{"formula": "Pt2As3P", "sg": "R-3", "xc": "r2SCAN, of the electrons alone, at long wavelengths", "refractive index (RI)": 4.660, "n_max − n_min": 0.116}
{"formula": "RbCaTaO4", "sg": "R-3", "xc": "r2SCAN, of the electrons alone, at long wavelengths", "refractive index (RI)": 1.616, "n_max − n_min": 0.003}
{"formula": "TiPN3", "sg": "Cc", "xc": "r2SCAN, of the electrons alone, at long wavelengths", "refractive index (RI)": 2.334, "n_max − n_min": 0.186}
{"formula": "Sr2Ge2TeO9", "sg": "I222", "xc": "r2SCAN, of the electrons alone, at long wavelengths", "refractive index (RI)": 1.850, "n_max − n_min": 0.029}
{"formula": "NaSCN", "sg": "Pnma", "xc": "r2SCAN, of the electrons alone, at long wavelengths", "refractive index (RI)": 1.633, "n_max − n_min": 0.246}
{"formula": "CaGeP2S6", "sg": "P2_1", "xc": "r2SCAN, of the electrons alone, at long wavelengths", "refractive index (RI)": 2.401, "n_max − n_min": 0.260}
{"formula": "RbVMoO6", "sg": "Cc", "xc": "r2SCAN, of the electrons alone, at long wavelengths", "refractive index (RI)": 2.210, "n_max − n_min": 0.130}
{"formula": "Li2CdSiO4", "sg": "Pmn2_1", "xc": "r2SCAN, of the electrons alone, at long wavelengths", "refractive index (RI)": 1.746, "n_max − n_min": 0.070}
{"formula": "LiV2ReO9", "sg": "P4/n", "xc": "r2SCAN, of the electrons alone, at long wavelengths", "refractive index (RI)": 1.983, "n_max − n_min": 0.337}
{"formula": "Mg2TiO4", "sg": "P4_122", "xc": "r2SCAN, of the electrons alone, at long wavelengths", "refractive index (RI)": 1.946, "n_max − n_min": 0.027, "experiment": "Mg2TiO4 (cubic, Fd-3m): refractive index = 1.959 (at 589 nm)"}
{"formula": "Cd(SCN)2", "sg": "P21/c", "xc": "r2SCAN, of the electrons alone, at long wavelengths", "refractive index (RI)": 1.938, "n_max − n_min": 0.589}
{"formula": "LiMgVO4", "sg": "Cmcm", "xc": "r2SCAN, of the electrons alone, at long wavelengths", "refractive index (RI)": 1.804, "n_max − n_min": 0.071}
{"formula": "Cs2AgCl", "sg": "R-3m", "xc": "r2SCAN, of the electrons alone", "refractive index (RI)": 1.860, "n_max − n_min": 0.136}
{"formula": "La2TaON3", "sg": "I4mm", "xc": "r2SCAN, of the electrons alone, at long wavelengths", "refractive index (RI)": 2.887, "n_max − n_min": 0.309}
{"formula": "ordered Zr0.5Ti0.5O2", "sg": "Pc", "xc": "r2SCAN, of the electrons alone, at long wavelengths", "refractive index (RI)": 2.377, "n_max − n_min": 0.185, "experiment": "Zr0.5Ti0.5O2 (Pbcn): refractive index = 2.2 (film, at 500 nm)"}
{"formula": "NaSr3TaO6", "sg": "R-3c", "xc": "r2SCAN, of the electrons alone, at long wavelengths", "refractive index (RI)": 1.906, "n_max − n_min": 0.038}
{"formula": "Li2ZnSe2", "sg": "P2/m", "xc": "r2SCAN, of the electrons alone", "refractive index (RI)": 2.311, "n_max − n_min": 0.088}
{"formula": "NaBO2", "sg": "R-3c", "xc": "PBEsol, of the electrons alone, at long wavelengths", "refractive index (RI)": 1.580, "n_max − n_min": 0.124, "experiment": "refractive index = 1.57 (at 589 nm, middle principal value)"}
{"formula": "Na2Sm3O(BO3)3", "sg": "Cm", "xc": "r2SCAN, of the electrons alone, at long wavelengths", "refractive index (RI)": 1.763, "n_max − n_min": 0.065}
{"formula": "Bi2HgSe2Cl4", "sg": "Pnnm", "xc": "PBEsol, of the electrons alone, at long wavelengths", "refractive index (RI)": 2.642, "n_max − n_min": 0.348}
{"formula": "LiBaBr3", "sg": "Cmcm", "xc": "r2SCAN, of the electrons alone", "refractive index (RI)": 1.829, "n_max − n_min": 0.020}
{"formula": "TlCuThTe3", "sg": "Cmcm", "xc": "PBEsol, of the electrons alone, at long wavelengths", "refractive index (RI)": 3.404, "n_max − n_min": 0.354}
{"formula": "Zn2GeO4", "sg": "I-42m", "xc": "r2SCAN, of the electrons alone, at long wavelengths", "refractive index (RI)": 1.831, "n_max − n_min": 0.014, "experiment": "Zn2GeO4 (hexagonal, R-3): refractive index = 1.802 (at 589 nm, along c)"}
{"formula": "KSrTaO4", "sg": "P4/nmm", "xc": "r2SCAN, of the electrons alone, at long wavelengths", "refractive index (RI)": 1.934, "n_max − n_min": 0.080}
{"formula": "LiAgTe", "sg": "P4/nmm", "xc": "r2SCAN, of the electrons alone, at long wavelengths", "refractive index (RI)": 2.940, "n_max − n_min": 0.038}
{"formula": "NdTaO4", "sg": "P21", "xc": "r2SCAN, of the electrons alone, at long wavelengths", "refractive index (RI)": 2.157, "n_max − n_min": 0.046}
{"formula": "Li5NCl2", "sg": "R-3m", "xc": "r2SCAN, of the electrons alone, at long wavelengths", "refractive index (RI)": 1.839, "n_max − n_min": 0.022}
{"formula": "PbZr2GeO8", "sg": "I-42m", "xc": "r2SCAN, of the electrons alone, at long wavelengths", "refractive index (RI)": 2.344, "n_max − n_min": 0.017}
{"formula": "BaMgMo2O8", "sg": "P-3m1", "xc": "r2SCAN, of the electrons alone, at long wavelengths", "refractive index (RI)": 1.719, "n_max − n_min": 0.081}
{"formula": "CaZrF6", "sg": "Cmme", "xc": "r2SCAN, of the electrons alone, at long wavelengths", "refractive index (RI)": 1.556, "n_max − n_min": 0.005}
{"formula": "Na2HPO4", "sg": "Pmn21", "xc": "r2SCAN, of the electrons alone, at long wavelengths", "refractive index (RI)": 1.447, "n_max − n_min": 0.058, "experiment": "Na2HPO4 (nahpoite, P21/m): refractive index = 1.505 (at 589 nm, greatest principal value)"}
{"formula": "CsVB2O6", "sg": "Cc", "xc": "r2SCAN, of the electrons alone, at long wavelengths", "refractive index (RI)": 1.799, "n_max − n_min": 0.313}